First-principles data

HLE16 gives a 2D slab of BiHO6Se2 [Cmc2_1, orthorhombic] (2 layers thick) (remark: doubtful) an ionisation energy of 7.50 eV.